First-principles data

Q: What does r2SCAN+SOC give for a neutral Zr-on-Ta antisite (site 2 of 2) in ZrTa4C5 [R-3m] (40-atom cell)?
A: The density of states within about 0.4 eV of the Fermi level is 0.280 states/eV per atom.

Q: What does r2SCAN meta-GGA give for a (10-10)-oriented Sc₂CO surface [R-3m, #166] (3.7 Å film)?
A: The work function is 3.3 eV.

Q: What does HSE06@PBE give for a (110)-oriented 3C-gallium phosphide surface (5.8 Å film)?
A: The calculated band gap is 1.0 eV.
Measurements on GaP (F-43m) find a band gap of 2.24 eV (p-type).

Task: estimate the PET-OMat-S+D3(BJ) (machine-learned potential) result for a neutral Cd vacancy in CdBiO2Br [P21/m] (30-atom cell, from the pure elements).
Answer: defect formation energy 4.6 eV